Computed values

compound  symmetry  functional  r2SCAN+U+V band gap [eV]
Li3Fe2V3O8  C2/m  r2SCAN+U+V (U and V by linear response)  3.53